Calculated properties

1. monoclinic Ti<sub>6</sub>Al<sub>3</sub>C<sub>2</sub>N [Cm, No. 8], +2.4% biaxial strain in the (010) plane, other dimensions held: r2SCAN lowest optical phonon at the zone centre (negative if imaginary) 154.5 cm⁻¹
2. monoclinic Mg<sub>2</sub>CdHgZn<sub>2</sub>Te<sub>6</sub> [P2, No. 3]: LDA (remark: doubtful: the cell isn't fully relaxed) mean electron mass 0.06 electron masses
3. monoclinic PdAlTe<sub>4</sub> (palladium aluminum telluride) [C2/m, No. 12]: r2SCAN energy of formation -0.3 eV per atom
4. trigonal SnSi<sub>5</sub>C<sub>6</sub> [P3m1, No. 156]: r2SCAN hole mass (harmonic mean over directions) 0.607 m_e, shear modulus (Hill average) 169.4 GPa, Young's modulus (Hill average) 398.8 GPa, elastic constant C11 451.5 GPa, elastic constant C12 101.0 GPa
5. cubic WCu<sub>3</sub> intermetallic [Pm-3m, No. 221]: AM05 volume 13 Å³ per atom
6. TiNiIn [P63/mmc]: r2SCAN density 7.844 g/cm³, mean distance to the nearest neighbour 2.624 Å, lattice constant a 4.452 Å, lattice constant c 5.461 Å, mean distance from the Ni site to its 11 nearest neighbours 2.785 Å
7. tetragonal SrMoF<sub>6</sub> (strontium molybdenum fluoride) [I4/m, No. 87], +2% uniaxial strain along [110]: optB88-vdW net moment 0.2 μB per atom
8. hexagonal SrPdMg intermetallic [P-6m2, No. 187]: vdW-DF3-opt1 density of states within about 0.2 eV of the Fermi level 0.433 states/eV per atom, mean Fermi velocity 6.404 10⁵ m/s